Computed values

compound; functional; remark; result
amorphous Ge31As22Sn5Se42; r2SCAN with HSE06's shift; "a learned potential made the glass; this method failed a lab check: Tauc gap, between like materials"; calculated Tauc gap 0.826 eV
amorphous 73.8SnO2–13.3ZnO–10.3SiO2–2.6In2O3 (mol%); r2SCAN with HSE06's shift; a learned potential made the glass; "calculated Tauc gap 2.33 eV; refractive index at 633 nm 2.020"